DFT results

NaMg2NSe (P4/mmm) was studied in r2SCANh, where its calculated least direct gap equals 1.21 eV, its density equals 3.43 g/cm³ and its energy above competing phases equals 232 meV/atom.
MoSeTe (P3m1) was studied in HSE06 hybrid DFT, where its calculated least direct gap equals 0.46 eV.